Compound; Symmetry; System; Functional; Result
GaB2As3; P3m1; -; r2SCAN meta-GGA; bulk modulus B_0 106 GPa
indium aluminum arsenide (InAl3As4); P2/m; at 2.5 GPa; r2SCAN+D3(BJ); electronic DOS in a window of about ±0.2 eV centered on the Fermi energy 0.210 states/eV per atom
cadmium tin selenide (CdSnSe2); P-6m2; at 1.5 GPa; r2SCAN+rVV10; electronic DOS in a window of about ±0.2 eV centered on the Fermi energy 0.254 states/eV per atom
intermetallic FeCoNi2; Pmm2; -; SevenNet-0 (machine-learned potential); bulk modulus B_0 148 GPa